Computed values

At the PBEsol level, hcp Ag (P63/mmc) (-0.75% biaxial strain in the (11-20) plane) shows a D(E) averaged from about 0.2 eV below to about 0.2 eV above E<sub>F</sub> of 0.288 states/eV per atom, an average band velocity magnitude at E<sub>F</sub> of 12.84 10⁵ m/s, a strain-induced change in total energy of 1.041 meV per atom and a mean in-plane stress σ<sub>∥</sub> (positive = tensile) of -1.256 GPa.

At the PBEsol level, PtFe intermetallic (Pm-3m) (on the lattice of CoFe) shows a D(E) averaged from about 0.2 eV below to about 0.2 eV above E<sub>F</sub> of 1.314 states/eV per atom, an average band velocity magnitude at E<sub>F</sub> of 4.132 10⁵ m/s, a degree of spin polarisation around E<sub>F</sub> of -34.39 %, an elastic stiffness constant C<sub>11</sub> of 338.6 GPa, an elastic stiffness constant C<sub>12</sub> of 579.6 GPa and an elastic stiffness constant C<sub>44</sub> of 262.3 GPa.

At the PBEsol level, Sr<sub>2</sub>FeVO<sub>6</sub> (strontium iron vanadium oxide) (P4/mmm) (at 8 GPa) shows a D(E) averaged from about 0.2 eV below to about 0.2 eV above E<sub>F</sub> of 0.256 states/eV per atom, a degree of spin polarisation around E<sub>F</sub> of -35.43 % and a largest on-site spin moment of 2.504 Bohr magnetons.

According to AM05, PdCuAl<sub>2</sub> intermetallic (P-3m1) (on the lattice of AuCuAl2) has a D(E) averaged from about 0.2 eV below to about 0.2 eV above E<sub>F</sub> of 0.472 states/eV per atom and an average band velocity magnitude at E<sub>F</sub> of 8.107 10⁵ m/s.

According to LDA, Mg3Zr3Tl2 (Amm2) has a D(E) averaged from about 0.2 eV below to about 0.2 eV above E<sub>F</sub> of 0.760 states/eV per atom.

According to PBE, an ultrathin sheet of Ga1 Sb1 Te3 has a D(E) averaged from about 0.2 eV below to about 0.2 eV above E<sub>F</sub> of 0.414 states/eV per atom.

At the r2SCAN+D3(BJ) level, Ag1 Ga1 S1 Se1 (Cm) (on the lattice of InGaSSe) shows a D(E) averaged from about 0.2 eV below to about 0.2 eV above E<sub>F</sub> of 0.489 states/eV per atom and an average band velocity magnitude at E<sub>F</sub> of 3.087 10⁵ m/s.

At the LDA+SOC level, Hf1 Se1 Te1 (P-6m2) shows a D(E) averaged from about 0.2 eV below to about 0.2 eV above E<sub>F</sub> of 0.449 states/eV per atom.

According to r2SCAN, HfMoN<sub>2</sub> (hafnium molybdenum nitride) (P-6m2) (-0.8% uniaxial strain along [1-100]) has a D(E) averaged from about 0.2 eV below to about 0.2 eV above E<sub>F</sub> of 0.394 states/eV per atom.

At the LDA level, ordered Ge<sub>0.2</sub>Si<sub>0.8</sub>C (R3m) shows a D(E) averaged from about 0.2 eV below to about 0.2 eV above E<sub>F</sub> of 0.175 states/eV per atom.

According to LDA, an ultrathin sheet of ordered YCI<sub>0.5</sub>Br<sub>0.5</sub> (+3% uniaxial strain in its plane, at right angles to a shortest lattice vector) (remark: doubtful: the k-mesh, or the interpolation on it, may be too coarse) has a D(E) averaged from about 0.2 eV below to about 0.2 eV above E<sub>F</sub> of 0.328 states/eV per atom.

According to r2SCAN, TiAg intermetallic (P4/nmm) has a D(E) averaged from about 0.2 eV below to about 0.2 eV above E<sub>F</sub> of 0.528 states/eV per atom and an average band velocity magnitude at E<sub>F</sub> of 4.260 10⁵ m/s.